At the r2SCAN+rVV10+SOC level, Cd2HfZrN4 (space group Imma) (Imma order with 62% unlike pairs) shows a computed bandgap of 0.00 eV. According to optB88-vdW, C7H5NO5 (space group P-1) (-0.8% biaxial strain in the (100) plane) has a computed bandgap of 2.57 eV. According to N12, cubic FeH₆Rb₃ (space group Fm3̄m) has a computed bandgap of 0.00 eV. At the WC level, tetragonal BiMn₂Pd₁₂Sb (space group I4/mmm) (no spin) shows a computed bandgap of 0.00 eV. At the HSE06 level, tetragonal LaMg₄Sr₃ (space group P4/mmm) (on the lattice of Ba3Mg4La) shows a computed bandgap of 0.00 eV. According to HSE06, orthorhombic carbon diselenide (CSe₂) (space group Pnma) has a computed bandgap of 2.69 eV. According to HSE06, VZnCd2In3 (space group C2/m) has a computed bandgap of 0.00 eV. At the MS2 level, cubic GeIr₃ (space group Pm3̄m) (on the lattice of Ni3Ge) shows a computed bandgap of 0.00 eV. According to HSEsol+SOC, rhombohedral Mo₃Si₂W₃ (space group R32) (+1% biaxial strain in the (0001) plane) has a computed bandgap of 0.00 eV. According to HSE06, orthorhombic Pb₄SSe₂Te (space group Imma) (Imma order with 62% unlike pairs) has a computed bandgap of 0.56 eV. According to MS1, tetragonal Ba₅OSb₂Se (space group P4/mmm) has a computed bandgap of 0.95 eV. At the LDA level, monoclinic C₆H₄Br₂S (space group P2₁/c) (at 0.5 GPa) shows a computed bandgap of 2.63 eV.